{"formula": "rutile GeO2", "sg": "P42/mnm", "case": "vacancy of Ge next to a vacancy of O, charge -1, spin 1/2, about Cs symmetry, nucleus: Ge with 6 O at 1.78 to 1.95 Å, 3.34 Å from the atom with the most spin, mean of 2 alike", "xc": "r²SCAN on HSE06 geometries", "germanium-73 quadrupole coupling constant (QCC) [MHz]": 40.8, "local spin population from Voronoi analysis [electrons]": -0.001}